Calculated properties

1. 4H-carborundum, La_C defect, substitutional site 2b, coordination number 4 with Si ligands, mean bond length at the site 1.88 Å: DD-RSH-CAM nearest-neighbour distance dNN of La (neighbour: Si), charge +1 2.60 Å, magnitude of the La displacement from its lattice site for defect charge +1 0.69 Å, nearest-neighbour distance dNN of La (neighbour: Si), charge 0 2.62 Å, magnitude of the La displacement from its lattice site for defect charge 0 0.69 Å, nearest-neighbour distance dNN of La (neighbour: Si), charge -1 2.63 Å, magnitude of the La displacement from its lattice site for defect charge -1 0.68 Å